| compound | space group | experiment | theory | remark | result |
|---|---|---|---|---|---|
| Au2CuPd2Sn | R3m, rhombohedral | - | PET-MAD-S 1.6 (machine-learned potential) | - | elastic stiffness coefficient c11 147.2 GPa; elastic stiffness coefficient c12 137.0 GPa; elastic stiffness coefficient c13 98.62 GPa; elastic stiffness coefficient c33 125.0 GPa; elastic stiffness coefficient c44 11.80 GPa |
| RbVI3 | P63/mmc, hexagonal | ordered moment 1.4 μB (for V, extrapolated to 0 K) | GGA-PBEsol | not the ground state | elastic stiffness coefficient c11 26.64 GPa; elastic stiffness coefficient c12 9.69 GPa; elastic stiffness coefficient c13 6.36 GPa; elastic stiffness coefficient c33 29.98 GPa; elastic stiffness coefficient c44 -2.15 GPa; maximum local spin moment 2.697 μB |
| Ba2Rh2Si | R-3m | - | GGA-PBEsol | - | elastic stiffness coefficient c11 81.87 GPa; elastic stiffness coefficient c12 27.77 GPa; elastic stiffness coefficient c13 2.49 GPa; elastic stiffness coefficient c33 25.83 GPa; elastic stiffness coefficient c44 -2.85 GPa |
| CsNS3 | R3m, rhombohedral | - | GGA-PBEsol | - | elastic stiffness coefficient c11 24.77 GPa; elastic stiffness coefficient c12 10.94 GPa; elastic stiffness coefficient c13 2.66 GPa; elastic stiffness coefficient c33 14.50 GPa; elastic stiffness coefficient c44 -1.41 GPa |